First-principles data

RPBE//rev-vdW-DF2 gives Magnéli phase V5O9 (remark: not checked against measurements; open d shells are described poorly without a U) a ΔHf(298 K) from V(s) and O2(g, 1 bar), harmonic approximation of -2.164 eV/atom.